Computed values

TASK on r²SCAN+rVV10 geometries gives a shorted capacitor of polar (Pca21) Hf0.5Zr0.5O2 (111) between Ru(0001) electrodes (6 cation planes thick, ordered alloy, hcp Ru strained to fit the film, abrupt single-domain model, polarization counted from cubic fluorite, with 1/2 O removed and 1/2 F added for each outermost cation at its top interface) (remark: not checked against measurements) a Φ_Bn(P↑) − Φ_Bn(P↓), averaged over both interfaces of 0.02 eV.
RPBE on r²SCAN+rVV10 geometries predicts that the Pt(111)/wz-Al0.67Sc0.33N(0001)/Pt(111) heterostructure under short-circuit conditions (8 cation planes thick, ordered alloy with zigzag chains of the rarer cation, fcc Pt strained to fit the film, abrupt single-domain model, with 1/3 N added for each outermost cation at its top interface) (remark: not checked against measurements) has a Φ_Bn(P↑) − Φ_Bn(P↓), averaged over both interfaces of -0.19 eV and an energy difference between polarization states (up minus down) of -0.26 J/m2.
TASK on r²SCAN+rVV10 geometries predicts that a shorted capacitor of polar (Pca21) Hf0.5Zr0.5O2 (001) between W(110) electrodes (8 cation planes thick, ordered alloy, bcc W strained to fit the film, abrupt single-domain model, polarization counted from cubic fluorite, with 1/2 O removed and 1/2 F added for each outermost cation at its top interface) (remark: not checked against measurements) has a Φ_Bn(P↑) − Φ_Bn(P↓), averaged over both interfaces of 0.07 eV.
LDA on r²SCAN+rVV10 geometries predicts that a shorted capacitor of tetragonal (P4mm) BaTiO3 (001) between RuO2-ended SrRuO3(001) electrodes (17 cation planes thick, ending in BaO, cubic perovskite SrRuO3 strained to fit the film, abrupt single-domain model, with Sr in place of all the outermost cations at its top interface) (remark: not checked against measurements; sensitive to spin; a band edge may be pinned at the Fermi level) has a Φ_Bn(P↑) − Φ_Bn(P↓), averaged over both interfaces of -0.03 eV.
PBEsol on r²SCAN+rVV10 geometries gives a short-circuited TiN(111)/Hf0.5Zr0.5O2(001)/TiN(111) capacitor with a polar Pca2_1 film and Ti-terminated electrodes (8 cation planes thick, ordered alloy, rock-salt TiN strained to fit the film, abrupt single-domain model, polarization counted from cubic fluorite, with 1 O added for each outermost cation at its top interface) (remark: not checked against measurements; a band edge is near the Fermi level in r2SCAN+rVV10, so carriers may spill into the film) a Φ_Bn(P↑) − Φ_Bn(P↓), averaged over both interfaces of -0.33 eV.
r²SCAN+rVV10 gives a shorted capacitor of polar (Pca21) Hf0.5Zr0.5O2 (001) between Mo(110) electrodes (8 cation planes thick, ordered alloy, bcc Mo strained to fit the film, abrupt single-domain model, polarization counted from cubic fluorite, with 1/2 O removed and 1/2 N added for each outermost cation at its top interface) (remark: not checked against measurements) a Φ_Bn(P↑) − Φ_Bn(P↓), averaged over both interfaces of 0.01 eV, an energy difference between polarization states (up minus down) of -0.11 J/m2 and a first-order offset voltage applied to the top electrode to make P_up and P_down equally stable of 0.11 V.
TASK on r²SCAN+rVV10 geometries predicts that a shorted capacitor of wurtzite Al0.67Sc0.33N (0001) between Al(111) electrodes (8 cation planes thick, ordered alloy with zigzag chains of the rarer cation, fcc Al strained to fit the film, abrupt single-domain model, with 1/3 N removed for each outermost cation at its top interface) (remark: not checked against measurements; an electrode reconstructed) has a Φ_Bn(P↑) − Φ_Bn(P↓), averaged over both interfaces of -0.30 eV.
TASK on r²SCAN+rVV10 geometries predicts that an MFM capacitor at 0 V (ferroelectric: tetragonal P4mm PbTiO3 (001), both electrodes: Pt (001)) (17 cation planes thick, ending in TiO2, fcc Pt strained to fit the film, abrupt single-domain model, with Hf in place of all the outermost cations at its top interface) (remark: not checked against measurements) has a Φ_Bn(P↑) − Φ_Bn(P↓), averaged over both interfaces of 0.92 eV.
r²SCAN+rVV10 predicts that a short-circuited IrAl/BaTiO3/IrAl (001) heterostructure with Ir-terminated IrAl and with BaTiO3 in the tetragonal P4mm phase (16 cation planes thick, ending in TiO2 below and BaO above, CsCl-type IrAl strained to fit the film, abrupt single-domain model) (remark: not checked against measurements; the electrode is strained by up to 6.2%; carriers spilled into the film in r2SCAN+rVV10, so barriers and fields reflect a pinned band edge, not the interface) has a Φ_Bn(P↑) − Φ_Bn(P↓), averaged over both interfaces of 0.73 eV and a first-order offset voltage applied to the top electrode to make P_up and P_down equally stable of 0.74 V.